HgBr$_{2}$ [C2/m]; r2SCAN+rVV10; ΔH$_{f}$: -0.5 eV atom⁻¹; vs measured: HgBr2 (orthorhombic, Cmc21): formation enthalpy -166.2 kJ/mol (298.15 K)